compound  space group  system  functional  remark  result
Mg3CuGa2Al3  P-62m, no. 189  -  SevenNet-0 (machine-learned potential)  -  formation energy -0.15 eV/atom
SrCa2SSe2  Immm, no. 71  -  PET-MAD-S 1.6 (machine-learned potential)  -  bulk modulus 51 GPa
CsCl-type FeV  -  -3% biaxial strain in (001), no Poisson relaxation  HLE17  -  calculated band gap 0.00 eV
Pb2Sn2SeS2Te  Pmmm  -  r2SCAN  -  volume 28.3 Å³/atom
NbWSiC3  P3m1, no. 156  -  PBEsol+DMFT  -  largest lasting moment of a d shell in the paramagnet 0.055 μB; largest instantaneous moment of a d shell 1.620 μB; mass enhancement of the quasiparticles 1.032
CaLaPdAg  F-43m, no. 216  -  PBEsol  -  formation energy -0.47 eV/atom
TiSiO4  Cmmm  -  PBEsol  -  bulk modulus 257 GPa
Al4GaN5  Immm  -3.6% biaxial strain in the (001) plane  PET-OMAD-S+D3(BJ) (machine-learned potential)  -  energy relative to the unstrained cell 46.67 meV/atom; mean in-plane stress, positive in tension -26.64 GPa
Ca2Zn3O5  R3m  -  MACE-MPA-0 (machine-learned potential)  -  bulk modulus 94 GPa
LiCdSeI  R3m, no. 160  -  LDA  -  hole mass (harmonic mean over directions) 0.313 m_e
Sr2Al3Zn  R-3m, no. 166  -  PBEsol  -  volume 22.5 Å³/atom
CaZn2P2  P-3m1, no. 164  +1.5% (0001) biaxial strain  PET-OMat-S (machine-learned potential)  -  energy relative to the unstrained cell 4.060 meV/atom; mean in-plane stress, positive in tension 2.169 GPa
YAgGa  P63/mmc  -  PBEsol  -  density of states within about 0.2 eV of the Fermi level 0.578 states/eV per atom; shear modulus (Hill average) 47.41 GPa; Young's modulus (Hill average) 119.7 GPa; Drude plasma energy (mean over directions) 5.181 eV; Drude plasma energy (in the basal plane) 4.337 eV; Drude plasma energy (along c) 6.551 eV
Pt3GeSi2  C222, no. 21  -  AM05  doubtful  density of states within about 0.2 eV of the Fermi level 0.405 states/eV per atom
SrMg2Si2O7  Imm2, no. 44  -  PBEsol  -  static dielectric constant 15.7
TaRhPtCu  F-43m, no. 216  -  r²SCAN+rVV10  -  formation energy -0.45 eV/atom
InAl3B2As6  P3m1, no. 156  -  r2SCAN  -  volume 20.6 Å³/atom
L12 trititanium aluminide  -  -  RPA@r²SCAN  -  energy relative to the P63/mmc structure 41.37 meV/atom
La4Se3O  Pm-3m, no. 221  -  r2SCAN  -  volume 26.1 Å³/atom
In3BP3Sb  Amm2, no. 38  -  RS-DDH  -  calculated smallest direct gap 0.757 eV
BaCoCu2O4  P4/mmm, no. 123  -  HSE06  doubtful: the cells may be in different spin or electronic states, so their differences needn't come from the stated change  formation energy -1.29 eV/atom
W4RhAl5  P4/m  -  r2SCAN  -  volume 14.8 Å³/atom
AlHf2Ti  P4/mmm, no. 123  at the lattice parameters of HgHf2Ti  r2SCAN  -  calculated band gap 0.00 eV
beta-Sn  I41/amd  -0.8% biaxial strain in the (100) plane  HSE06  -  density of states within about 0.2 eV of the Fermi level 0.410 states/eV per atom; mean Fermi velocity 14.44 10⁵ m/s; energy relative to the unstrained cell 1.271 meV/atom; mean in-plane stress, positive in tension -0.848 GPa
silver(II) fluoride  P2_1/c, no. 14  +1% (001) biaxial strain  PET-OMat-S (machine-learned potential)  -  energy relative to the unstrained cell 0.225 meV/atom; mean in-plane stress, positive in tension 0.222 GPa
Ge3Si11  R3m, no. 160  uniaxially strained by +0.8% along [1-100]  PET-OMat-S (machine-learned potential)  -  lowest optical phonon at the zone centre (negative if imaginary) 53.06 cm⁻¹
Pb3CdTe3S  Pmmm, no. 47  -  r2SCAN  doubtful: the cell and its end members may not have kept one structure  energy of mixing from Pb3CdS4 and Pb3CdTe4 in the Pmmm structure 21.23 meV/atom
Ga6PAs3Sb2  P-4m2, no. 115  -  PBEsol  without LO-TO splitting  highest zone-center phonon frequency 331 cm-1
MgZnO2  P-4m2  -4.5% biaxial strain in the (001) plane, other dimensions held  PBEsol  -  energy relative to the unstrained cell 49.10 meV/atom; mean in-plane stress, positive in tension -15.29 GPa
Au2In3Sb  P-4m2, no. 115  -  r²SCAN+SOC  -  density of states within about 0.2 eV of the Fermi level 0.383 states/eV per atom
MgNbCu4  F-43m, no. 216  -  PET-OMat-S (machine-learned potential)  without LO-TO splitting  highest zone-center phonon frequency 328 cm-1
CsAgPtF6  P312, no. 149  -  rev-vdW-DF2  -  calculated band gap 2.18 eV